Simulation summary

At the r²SCAN+rVV10 on r²SCAN geometries level, an extra W atom in hydrogenated amorphous silicon carbide (SiC:H) with 42% H (charge +2, Fermi level at mid-gap, mean over cells' lowest sites) (remark: not checked against measurements; the glass is a bond-switching model) shows a solution energy (against bulk W) of 5.74 eV and a solution energy (against a free W atom) of -2.61 eV.

According to HSE06 on r²SCAN geometries, an extra Y atom in amorphous Ta3N5 (charge +3, Fermi level at mid-gap, mean over cells' lowest sites) (remark: not checked against measurements; a learned potential made the glass) has a solution energy (against a free Y atom) of -10.51 eV.

According to RPBE on rescaled r²SCAN geometries, nitrogen trapped by the niobium vacancy in cubic NbC (columbium carbide) (Fm-3m) (N coordination: 5 Nb, host C off-site, includes vacancy creation, reference states: gaseous N2 for N, pure element for removed Nb) (remark: not checked against measurements; the defect's cell may have distorted, which slightly raises its energy) has a solution energy (without zero-point energy) of 4.66 eV and a solution energy (with zero-point energy from r2SCAN) of 4.67 eV.

According to DFT-r2SCAN, Al(i) in orthorhombic IrSi (iridium monosilicide) (Pnma) (remark: not checked against measurements) has a solution energy (against bulk Al) of 1.18 eV.

According to rev-vdW-DF2 on r²SCAN+rVV10 geometries, one N2 molecule in TiSi2O6 in the amorphous state (min.-energy site, 1 cell, d(center–nearest atom) = 3.01 Å in pristine glass, min. contact d(N···O) = 2.95 Å) (remark: not checked against measurements; a learned potential made the glass) has a solution energy (from the free gas, negative if bound) of -0.23 eV.

At the DD-PBE0 on r²SCAN geometries level, amorphous Al2O3 with one added Fe atom (charge state +3, EF at midgap, averaged over the lowest-energy site of each cell) (remark: not checked against measurements; a learned potential made the glass; the glass settled further in some cells) shows a solution energy (against a free Fe atom) of -2.67 eV.

At the optB86b-vdW on r²SCAN geometries level, Os on N's site in Nb4N3 (I4/mmm) (the lowest of the inequivalent sites, rich limits set by the pure elements or spontaneous vacancies, ignoring other compounds) (remark: not checked against measurements) shows a solution energy (Nb-rich, Os from bulk Os) of 5.57 eV and a solution energy (N-rich, Os from bulk Os) of 8.25 eV.

At the PBEsol on r²SCAN geometries level, Sb on N's site in Nb2N (P-31m) (the lowest of the inequivalent sites, rich limits set by the pure elements or spontaneous vacancies, ignoring other compounds) (remark: not checked against measurements) shows a solution energy (Nb-rich, Sb from bulk Sb) of 5.79 eV and a solution energy (N-rich, Sb from bulk Sb) of 9.01 eV.

At the RPBE on r²SCAN geometries level, Os(B) in hexagonal NbB2 (niobium diboride) (P6/mmm) (remark: not checked against measurements) shows a solution energy (against bulk Os and bulk B) of 3.51 eV.

At the DFT-r2SCAN level, Zr(Al) in hexagonal Ti2AlC (P6_3/mmc) (remark: not checked against measurements) shows a solution energy (against bulk Zr and bulk Al) of 1.32 eV.

At the PBEsol on r²SCAN geometries level, Ga on Ta's site in TaSi2 (P6222) (remark: not checked against measurements) shows a solution energy (against bulk Ga and bulk Ta) of 4.08 eV.

At the DFT-r2SCAN level, P trapped at a vacancy of Ti in TiSi (Pnma) (P next to 2 Si and 6 Ti, one Si atom moved from its own site to a site of Ti, including the vacancy's formation, P taken from P2 gas, removed Ti referred to the pure element) (remark: not checked against measurements) shows a solution energy (without zero-point energy) of 2.70 eV and a solution energy (with zero-point energy) of 2.73 eV.

According to r²SCAN+rVV10, one triplet O2 molecule in Si44O66 model of amorphous SiOₓ with x = 1.5 (lowest-energy solute site in one amorphous cell, centred 2.99 Å from the nearest atom of the solute-free host, minimum solute–host separation r(O–O) = 2.93 Å) (remark: not checked against measurements; the glass is a bond-switching model; the search can miss sites where the gas takes an electron or reacts) has a solution energy (from the free gas, negative if bound) of -0.32 eV and a zero-point correction to the solution energy of 0.02 eV.

At the DFT-r2SCAN level, an extra Ni atom in amorphous Si2N2O (charge -1, Fermi level at mid-gap, mean over cells' lowest sites) (remark: not checked against measurements; a learned potential made the glass; the guest binds to a flaw of the glass in some cells) shows a solution energy (against bulk Ni) of 2.08 eV and a solution energy (against a free Ni atom) of -2.51 eV.

According to PBEsol on r²SCAN geometries, Zr(Ru) in cubic RuAl (ruthenium monoaluminide) (Pm-3m) (element-rich limits at μi = μi(pure element) or where a vacancy formation energy reaches zero, other compounds neglected) (remark: not checked against measurements) has a solution energy (Ru-rich, Zr from bulk Zr) of 0.49 eV and a solution energy (Al-rich, Zr from bulk Zr) of -0.76 eV.

According to PBEsol on rescaled r²SCAN geometries, iodine trapped by the iridium vacancy in cubic IrAl (Pm-3m) (I coordination: 8 Al + 6 Ir, vacancy E_f included, I ref.: HI with H2 evolved, Ir ref.: pure element) (remark: not checked against measurements; the real crystal is probably full of vacancies, unlike this ideal one) has a solution energy (without zero-point energy) of 7.40 eV and a solution energy (with zero-point energy from r2SCAN) of 7.41 eV.

At the DFT-r2SCAN level, Ni(Rh) in cubic RhAl (rhodium aluminide) (Pm-3m) (remark: not checked against measurements) shows a solution energy (against bulk Ni and bulk Rh) of 1.34 eV.

According to PBEsol on r²SCAN geometries, Ta(Mo) in hexagonal MoC (molybdenum monocarbide) (P-6m2) (element-rich limits at μi = μi(pure element) or where a vacancy formation energy reaches zero, other compounds neglected) (remark: not checked against measurements) has a solution energy (Mo-rich, Ta from bulk Ta) of -0.13 eV and a solution energy (C-rich, Ta from bulk Ta) of -0.58 eV.

At the RPBE on r²SCAN geometries level, Fe on N's site in Mo2N (I41/amd) (remark: not checked against measurements; the host's order may not be its lowest; the perfect host can distort, which makes this less sure) shows a solution energy (against bulk Fe and N2) of 3.68 eV.

According to DFT-r2SCAN, Sb(Al) in cubic Mo3Al (Pm-3n) (remark: not checked against measurements) has a solution energy (against bulk Sb and bulk Al) of 1.24 eV.

At the DFT-r2SCAN level, Bi(Ti) in orthorhombic TiSi2 (titanium disilicide) (Cmcm) (element-rich limits at μi = μi(pure element) or where a vacancy formation energy reaches zero, other compounds neglected) (remark: not checked against measurements) shows a solution energy (Ti-rich, Bi from bulk Bi) of 7.36 eV and a solution energy (Si-rich, Bi from bulk Bi) of 5.95 eV.

According to DFT-r2SCAN, Co(Si) in tetragonal MoSi2 (moly disilicide) (I4/mmm) (element-rich limits at μi = μi(pure element) or where a vacancy formation energy reaches zero, other compounds neglected) (remark: not checked against measurements; may not be converged with the cell's size) has a solution energy (Mo-rich, Co from bulk Co) of 1.25 eV and a solution energy (Si-rich, Co from bulk Co) of 1.96 eV.

According to DFT-r2SCAN, Sc on W's site in WSi2 (I4/mmm) (rich limits set by the pure elements or spontaneous vacancies, ignoring other compounds) (remark: not checked against measurements; may not be converged with the cell's size) has a solution energy (W-rich, Sc from bulk Sc) of 1.10 eV and a solution energy (Si-rich, Sc from bulk Sc) of 0.17 eV.

According to DFT-r2SCAN, an extra Bi atom in hydrogenated amorphous silicon nitride (SiN:H) with 20% H (charge +1, Fermi level at mid-gap, mean over cells' lowest sites) (remark: not checked against measurements; the glass is a bond-switching model; the guest binds to a flaw of the glass in some cells) has a solution energy (against bulk Bi) of 2.63 eV and a solution energy (against a free Bi atom) of 0.35 eV.